Calculated properties

Calculations on CsBrF6 (R-3m) with PBEsol+D3(BJ) yield an E$_{form}$ of -1.70 eV per atom.

Calculations on tetragonal Cr1 Ru1 Ta1 V1 (P4mm) with r2SCAN yield an E$_{form}$ of -0.24 eV per atom.

Calculations on orthorhombic Nb1 W1 (Cmme) with rMS-RPBEl yield an E$_{form}$ of -0.04 eV per atom.

With HSE06, we obtain for monoclinic Cd1 Mg1 Te2 (Cm) an E$_{form}$ of -0.82 eV per atom.

Calculations on orthorhombic Cu2 Sc2 Zn1 (Immm) with optB88-vdW (remark: doubtful: it includes the strain energy of another functional's geometry) yield an E$_{form}$ of -0.30 eV per atom.

Calculations on trigonal Co1 Mg3 Mn6 O16 (P3m1) with HSE06 (remark: not the ground state) yield an E$_{form}$ of -1.94 eV per atom.

Calculations on monoclinic O6 Si2 Ti1 (C2) with r2SCAN yield an E$_{form}$ of -3.10 eV per atom.

With r²SCAN+rVV10, we obtain for GaAl4P2As3 (Imm2) (remark: doubtful: it includes the strain energy of another functional's geometry) an E$_{form}$ of -0.61 eV per atom.

With rVV10, we obtain for monoclinic Pt4 S5 Se3 (Pm) an E$_{form}$ of -0.42 eV per atom.

Calculations on cubic Li1 Pt1 Sn1 Y1 (F-43m) with r2SCAN yield an E$_{form}$ of -1.01 eV per atom.

With TPSS, we obtain for Na4Au2PBi (Amm2) an E$_{form}$ of -0.39 eV per atom.

With r2SCAN, we obtain for WPt5Al4 (P4/mmm) an E$_{form}$ of -0.79 eV per atom.

Calculations on tetragonal Ag1 Au1 Be1 Ge1 S4 (I-4) with PBEsol yield an E$_{form}$ of -0.34 eV per atom.

Calculations on orthorhombic K2 Pd1 S2 (Cmc2$_{1}$) with N12 yield an E$_{form}$ of -0.79 eV per atom.

Calculations on tetragonal At2 Cl2 Cs2 Pb1 (I4/mmm) with BEEF-vdW yield an E$_{form}$ of -1.59 eV per atom.

With HSE06, we obtain for cubic Mo1 Ni1 Ti2 (Fm-3m) (remark: doubtful: it includes the strain energy of another functional's geometry) an E$_{form}$ of -0.25 eV per atom.

Calculations on rhombohedral B1 S1 (R3m) with LDA yield an E$_{form}$ of -0.52 eV per atom.

With rev-vdW-DF2, we obtain for AgMgCuSe2 (P2/c) (remark: doubtful: it includes the strain energy of another functional's geometry) an E$_{form}$ of -0.46 eV per atom.

With HSE06, we obtain for trigonal Cs1 F6 Li1 Pt1 (P312) an E$_{form}$ of -2.26 eV per atom.

With LDA, we obtain for monoclinic O5 Ra3 S1 Sr3 (Cm) (remark: doubtful: it includes the strain energy of another functional's geometry) an E$_{form}$ of -2.66 eV per atom.

With r²SCAN-L, we obtain for rhombohedral Ag3 K3 P2 (R-3m) an E$_{form}$ of -0.39 eV per atom.

Calculations on monoclinic Pb2 Se4 Sn1 Zn1 (P2/m) with r2SCAN yield an E$_{form}$ of -0.52 eV per atom.

Calculations on Pt2AuAl (P4/mmm) with MACE-MPA-0 (machine-learned potential) yield an E$_{form}$ of -0.54 eV per atom.

Calculations on tetragonal As1 Ru1 Zn1 (P4/nmm) with LDA yield an E$_{form}$ of -0.20 eV per atom.

Calculations on monoclinic Al1 As2 B3 Sb2 (Cm) with optB86b-vdW (remark: doubtful: it includes the strain energy of another functional's geometry) yield an E$_{form}$ of 0.28 eV per atom.

With r2SCAN, we obtain for rhombohedral Al4 As1 Ga1 P4 (R3m) an E$_{form}$ of -0.68 eV per atom.

Calculations on cubic Si2 V1 (Fm-3m) with r2SCAN yield an E$_{form}$ of 0.27 eV per atom. In the lab, Si2 V1 (P6222) shows a formation enthalpy of -0.43364 eV/atom (298 K).

Calculations on monoclinic Bi1 Ga1 K2 O4 (P2/m) with r2SCAN yield an E$_{form}$ of -1.54 eV per atom.

Calculations on hexagonal Hf1 Nb1 S4 (P-6m2) with r²SCAN+D3(BJ) yield an E$_{form}$ of -1.44 eV per atom.

Calculations on monoclinic Nb1 Se2 Te2 Zr1 (P2/m) with LDA yield an E$_{form}$ of -0.89 eV per atom.

With MS2, we obtain for NaScSe2 (P-3m1) an E$_{form}$ of -1.70 eV per atom.

Calculations on monoclinic Cl3 La2 Y1 (C2/m) with rVV10 yield an E$_{form}$ of -1.61 eV per atom.